First-principles data

Benzaldehyde adsorbed on amorphous HfO2 with 6.7 OH/nm² (1.19 nm² surface unit cell, gas-phase pressure of 10 Pa) was studied in transition-state theory on HSE06-D3(BJ)//r2SCAN+rVV10 (remark: not checked against measurements; one patch of a glass that a learned potential made), where its log10 of the equilibrium fractional coverage by the intact molecule, ignoring reactions (250 °C) equals -0.8. Within r²SCAN, (Ca, Hf)-codoped w-GaN with Ca on 8.33% and Hf on 8.33% of cation sites (zero stress, one Ga40Ca4Hf4N48 special quasirandom structure (SQS), single-domain) (remark: not checked against measurements) is found to have an elastic constant C11 of 297 GPa, an elastic constant C12 of 130 GPa, an elastic constant C13 of 106 GPa, an elastic constant C33 of 297 GPa and an elastic constant C44 of 80 GPa. Mo substituting for Si at the asymmetric 60° grain boundary (-9 3 4)/(-5 -1 20) in C11b MoSi2 (lowest-energy candidate structure, antisites per unit area: 6.63 nm⁻²) was studied in r2SCAN + Landauer transport (remark: this method missed its lab check on pure metals' clean boundaries; includes any change in the boundary's own structure; a lower structure may exist; sensitive to the cell, as the crystal has few channels), where its specific resistance added to the clean boundary's equals 16.1 fΩ m². Within GGA-PBEsol, the band of the symmetric B-H stretch of BH2 bonded to Ge and Si (one mode per cell) at the reacting site after the step BH3(g) → BH2* + H* (at the two atoms of one dimer (bare Si and bare Ge)) on Si(001)-2×1 with all other surface sites capped by H (in-plane cell area of 2.4 nm²) (remark: not checked against measurements; the product may have lower forms; rough, from few k-points) is found to have an infrared intensity (per cell, summed over both in-plane directions) of 3.4 km/mol. Within PBEsol on r2SCAN geometries, the (0001) generalized stacking fault at a displacement of ½ × 1/3[1-100] in random hcp Ti0.917Al0.083 (no solute redistribution) (remark: not checked against measurements) is found to have a generalized stacking fault energy of 281 mJ/m². rhombohedral Au7K4Ge2 (space group R-3m) (after r2SCAN structural relaxation) was studied in LAK + Boltzmann transport with a constant mean free path (remark: the same calculation in r2SCAN missed its lab check), where its ordinary weak-field Hall coefficient at 295 K (negative if electron-like) (field along a) equals -3.87 ×10⁻¹⁰ m³/C, its ordinary weak-field Hall coefficient at 295 K (negative if electron-like) (field along c) equals -23.2 ×10⁻¹⁰ m³/C and its ordinary weak-field Hall coefficient at 295 K (negative if electron-like) (averaged over directions) equals -10.3 ×10⁻¹⁰ m³/C. interstitial O at the asymmetric 104° grain boundary (2 -3 5)/(-1 0 -1) in MnP-type NiSi (site ranked 19 of 156 from the most stable by a learned potential, 0.79 solute atoms per nm²) was studied in GGA-PBEsol (remark: not checked against measurements; may depend on the cell's size), where its segregation energy from its most stable site in bulk NiSi (negative if bound) equals -1.27 eV. sphalerite-type Al0.75Sc0.25N with Si occupying 6.25% of the cation sublattice and compensating vacancies occupying 2.08% of it (cell and ions relaxed to zero stress, single Al32Sc12Si3N48 SQS cell) was studied in r2SCAN+rVV10 (remark: not checked against measurements), where its lattice constant a equals 4.481 Å. Within LAK on r2SCAN geometries, a Ga atom (neighbours O at 1.82, 1.84 and 1.87 Å; nearest metal Zn at 3.10 Å; 1.91 Å from the defect) with the most spin in its sphere at an O vacancy (charge +1; the missing O was bonded to 2 In and 2 Ga; nearest metals Ga at 1.9 Å, In at 2.3 Å, Ga at 2.5 Å, In at 2.8 Å and In at 3.6 Å) in amorphous In-Ga-Zn oxide (In:Ga:Zn = 2:3:1) (remark: not checked against measurements; a learned potential made the glass; it may ionize in a larger cell; the isotropic part lacks core polarization; this form is never the stable one in HSE06) is found to have an isotropic ⁶⁹Ga hyperfine coupling of 1814 MHz, a principal ⁶⁹Ga hyperfine value (smallest in size) of 1745 MHz, a principal ⁶⁹Ga hyperfine value (middle in size) of 1746 MHz and a principal ⁶⁹Ga hyperfine value (largest in size) of 1952 MHz. Within PBEsol ΔSCF on r2SCAN geometries, a vacancy of Hf next to a vacancy of O in HfSiO4 (space group I41/amd) (charge -2, atom: Hf with 7 O at 1.97 to 2.42 Å, 2.3 Å from the defect) (remark: such values missed their lab check, which had only other elements; the frozen core may make Hf's shifts 10 to 20% too large) is found to have a core-level Hf 4f binding-energy shift (relative to the perfect crystal) of -0.40 eV. Within r2SCAN + T-matrix and Boltzmann transport, Er on Si's site in 4H-SiC (space group P63mc) (4H polytype, quasi-cubic (k) Si site, charge -1, no free-carrier scattering, 1e20 defects/cm³, averaged over directions) (remark: this method missed its lab check on dopants that give free carriers) is found to have a lattice thermal conductivity at 300 K (with only the defect's mass change) of 147 W/(m K). Within HSE06, the carbon–silicon complex (CN–SiAl) in 2H-AlN (minimum-energy configuration at every charge state) (remark: the pair may not be bound; not checked against measurements) is found to have a lowest principal value of the elastic dipole (positive if it expands the crystal) (charge +2, Fermi level at the valence band top) of -6.2 eV, a middle principal value of the elastic dipole (positive if it expands the crystal) (charge +2, Fermi level at the valence band top) of 0.3 eV and a highest principal value of the elastic dipole (positive if it expands the crystal) (charge +2, Fermi level at the valence band top) of 12.5 eV. Within rev-vdW-DF2, the reaction Al(CH3CH(CH2)CH3)2(Cp)* → Al(CH3CH(CH2)CH3)2* + (Cp)* on Al-terminated RuAl(100) (remark: this method puts whole depositions too far uphill) is found to have a reaction energy (each species adsorbed separately) of 0.06 eV. the gas-phase reaction HfCp2Cl2 + cyclo[NHSiH2NHSiH2] → Hf(NHSiH2NHSiH2(cyclo[CHCHCHCHCH]))CpCl2 (second reactant: a molecular model of a silazane ring of two Si; surface modeled: silicon nitride) was studied in transition-state theory with Eckart tunneling on PBE0-D3(BJ)//ωB97X-D3(BJ) (remark: not checked against measurements; a structure keeps a stray imaginary mode), where its log10 of the rate constant in cm³ molecule⁻¹ s⁻¹ (100 °C, high-pressure limit) equals -28.3, its log10 of the rate constant in cm³ molecule⁻¹ s⁻¹ (200 °C, high-pressure limit) equals -25.7, its log10 of the rate constant in cm³ molecule⁻¹ s⁻¹ (300 °C, high-pressure limit) equals -24.0 and its log10 of the rate constant in cm³ molecule⁻¹ s⁻¹ (400 °C, high-pressure limit) equals -22.8. gaseous Zn(allyl) (name: (allyl)zinc) was studied in ωB97M-V//ωB97X-D3(BJ), where its Zn 4s share of the orbital emptied by vertical ionization equals 45 %, its C 2p share of the orbital emptied by vertical ionization equals 39 %, its C 2s share of the orbital emptied by vertical ionization equals 4 %, its share of the orbital emptied by vertical ionization that lies outside the free atoms' occupied shells equals 11 % and its root-mean-square radius of the orbital emptied by vertical ionization equals 2.2 Å. Within r²SCAN, the arsenic–boron complex (AsSi–BSi) in alpha-quartz SiO2 (charge 0, C1 symmetry, local vibrational mode: the 3rd highest of 3, in a phonon gap) (remark: the structure may be metastable in r2SCAN) is found to have an angle of the motion from the c axis (for the defect's B) of 67 degrees.